DFT results

Formula; System; Functional; Remark; Result
decomposition step of surface-bound cyclic C(CHCH3)CHCH(O)CHCHCH to cyclic C(CHCH2)CHCH(O)CHCHCH plus adsorbed H on Mo(111); -; RPBE//rev-vdW-DF2; -; ETS − EIS, with the adsorbed reactant as initial state 0.44 eV
the reaction cyclo[C(C(CH)(CH3))CCHC(CH3)(O)CHCH]* → cyclo[C(C(C)(CH3))CCHC(CH3)(O)CHCH]* + H* on Ru(10-11); -; optB88-vdW//rev-vdW-DF2; the same calculation in rev-vdW-DF2 missed its lab check; ETS − EIS, with the adsorbed reactant as initial state 0.64 eV
the reaction CH3OH* → CH3* + OH* on Si-terminated C49-TiSi2(021) (axes a < c < b); -; r2SCAN+rVV10//rev-vdW-DF2; "the same calculation in rev-vdW-DF2 missed its lab check; a structure isn't fully relaxed; a lower path, on which other bonds change too, may exist"; "ETS − EIS, with the adsorbed reactant as initial state 0.54 eV; ETS relative to the gas-phase reactant -0.03 eV"
formation of Rh(CH3C(O)CHC(CH2)O)(acac)* and H* from Rh(acac)2* on Rh(211); acac: acetylacetonate; rev-vdW-DF2; this method missed its lab check; ETS − EIS, with the adsorbed reactant as initial state 0.35 eV
dissociation of adsorbed IrF into adsorbed Ir and F on Ir(111) with 16.5 preadsorbed Si atoms per nm²; in-plane cell area 1.03 nm²; optB88-vdW//rev-vdW-DF2; "the same calculation in rev-vdW-DF2 missed its lab check on clean surfaces' barriers; the surface itself rearranges; the layer rearranges into a lower form than its reference; the layer has a lower arrangement that the search missed; the barrier may be far too high, as the path may not begin at the reactant's lowest pose; counts from the reactant's rearranged layer; the top may be too high, as its layer is in a higher form than the reactant's; the layer is metastable"; ETS − EIS, with the adsorbed reactant as initial state 0.66 eV